First-principles data

CuPN2 (I-42d), Au substituting for P, 1 in 8 by r2SCAN => lattice constant a 4.483 Å, c-axis length 7.953 Å, average nearest-neighbor distance at the 4-coordinate dopant site 2.115 Å, volumetric strain based on volume per atom 4.395 %
Na3BS3 (C2/c), As_S (site 2 of 2), 1 out of 12 by HSE06 => lattice constant a 11.92 Å, cell length b 6.677 Å, c-axis length 8.566 Å, mean dopant–nearest-neighbour distance 1.980 Å, volumetric strain based on volume per atom 2.209 %
Sr5CaZn4 (P4/mmm) by r2SCAN => lattice constant a 3.917 Å, c-axis length 21.53 Å, theoretical density 3.717 g/cm³, mean nearest-neighbour distance 3.407 Å, shortest interatomic distance 3.322 Å
Mg2LaInSi (I4mm) by r2SCAN => lattice constant a 4.443 Å, c-axis length 12.13 Å, theoretical density 4.583 g/cm³, mean nearest-neighbour distance 2.823 Å, shortest interatomic distance 2.625 Å